{"compound": "surface step MoO2I2* + Al* → MoO2I* + AlI* on the (321) face of molybdenum", "method": "optB88-vdW//rev-vdW-DF2", "remark": "the same calculation in rev-vdW-DF2 missed its lab check", "energy barrier measured from the isolated adsorbed reactants [eV]": 0.37}
{"compound": "reaction Ru(dmbd)* + O* → Ru(CH3C(CH)C(CH2)CH3)* + OH* on Ru(10-11)", "system": "dmbd: 2,3-dimethylbutadiene", "method": "rev-vdW-DF2", "remark": "this method missed its lab check", "energy barrier measured from the isolated adsorbed reactants [eV]": 1.54}
{"compound": "surface step CH3C(O)O* + O* → CH2C(O)O* + OH* on the (211) face of iridium", "method": "optB88-vdW//rev-vdW-DF2", "remark": "the same calculation in rev-vdW-DF2 missed its lab check", "energy barrier measured from the isolated adsorbed reactants [eV]": 2.13}
{"compound": "reaction Rh(EtCp)* + O* → Rh* + cyclo[C(CH2CH3)(O)CHCHCHCH]* on Rh(211)", "method": "RPBE//rev-vdW-DF2", "remark": "the saddle is only one stage's, and another may be higher; DFT didn't follow the whole path", "energy barrier measured from the isolated adsorbed reactants [eV]": 2.20}